[r2SCAN + Kubo-Greenwood on PBEsol geometries] Mo3Al (Pm-3n), randomly distributed O interstitials, mean over directions with stationary atoms, 3.1 defects for every 100 sites of the host lattice (remark: not checked against measurements): electrical resistivity in the T → 0 limit = 66.9 μΩ-cm, specific residual resistivity of the defects ρ0/c = 21 μΩ cm per % of sites